Simulation summary

Formula, Space group, System, Method, Result
RaCa2As2 (11-20) surface, P-3m1, film thickness 9.7 Å, DFT-r2SCAN, ionization energy 3.63 eV
PdNb2Te6, C2/m, "sheet, 2 layers", mTASK, "near-Fermi-level density of states (DOS, window half-width ≈ 0.2 eV) 0.223 states/eV per atom"